Calculated properties

luzonite-type Ga0.75Al0.25As, La_Al, an ordered alloy
functional: DFT-r2SCAN
remark: this charge state isn't settled
distance from the La atom to its nearest neighbour, As (charge +1): 2.79 Å
displacement of the La atom from the lattice site (charge +1): 0.74 Å
distance from the La atom to its nearest neighbour, As (charge 0): 2.78 Å
displacement of the La atom from the lattice site (charge 0): 1.12 Å